* ordered inverse spinel Zn$_2$SnO$_4$ (P4$_1$22), Hf$_{Sn}$: r²SCAN shortest Hf–O bond length, q = 0 2.02 Å, Hf off-site displacement, q = 0 0.05 Å
* tetragonal perovskite PbTiO$_3$, Hf$_{Pb}$: HSE shortest Hf–O bond length, q = +2 2.15 Å, Hf off-site displacement, q = +2 0.26 Å, shortest Hf–O bond length, q = +1 2.17 Å, Hf off-site displacement, q = +1 0.26 Å
* YAG (Y$_3$Al$_5$O$_{12}$), Hf$_{Al}$, lattice site of multiplicity 16 and Wyckoff letter a, bonded to 6 O, bond lengths averaging 1.92 Å: r²SCAN (remark: this charge state isn't settled) shortest Hf–O bond length, q = -1 2.02 Å, Hf off-site displacement, q = -1 0.17 Å